GGA-PBEsol run on tetragonal MnRuSn4 [I422, No. 97] finished: DOS near EF (about ±0.4 eV) = 0.535 states/eV per atom, spin polarization P close to the Fermi level = -25.09 %, largest normal-mode wavenumber at the simulation cell's Brillouin-zone center = 228.2 1/cm, largest local magnetic moment (spin contribution) = 2.759 μB, mixing enthalpy with respect to I4/mcm MnSn2 and I4/mcm RuSn2 = -20.25 meV/atom
r²SCAN-L run on tetragonal TiWC [I41md, No. 109] finished: DOS near EF (about ±0.4 eV) = 0.423 states/eV per atom
HSE run on Ca2HfZrSbP3 [Pm] finished: DOS near EF (about ±0.4 eV) = 0.121 states/eV per atom, mixing enthalpy with respect to P2/m Ca2HfZrSb4 and P2/m Ca2HfZrP4 = 47.24 meV/atom
WC run on tetragonal VIrRh2 [P4/mmm, No. 123] finished: DOS near EF (about ±0.4 eV) = 0.704 states/eV per atom
AM05 run on VAu4 [Fmmm] finished: DOS near EF (about ±0.4 eV) = 0.677 states/eV per atom
SG4 run on tetragonal ordered Hf2Ge0.5Si0.5 [I422, No. 97] finished: DOS near EF (about ±0.4 eV) = 0.474 states/eV per atom
AM05 run on monoclinic Mn6SSe2Te3 [Pm, No. 6] (remark: not the ground state) finished: DOS near EF (about ±0.4 eV) = 0.567 states/eV per atom, spin polarization P close to the Fermi level = -70.46 %, largest local magnetic moment (spin contribution) = 4.362 μB
HSE run on CrPd2 [Fmmm] finished: DOS near EF (about ±0.4 eV) = 0.464 states/eV per atom, largest normal-mode wavenumber at the simulation cell's Brillouin-zone center = 243.5 1/cm, largest local magnetic moment (spin contribution) = 3.631 μB